Simulation summary

(10-12) Ni7B3 surface [P6_3mc], nonmagnetic calculation | DFT-r2SCAN | surface energy: 2.38 J/m2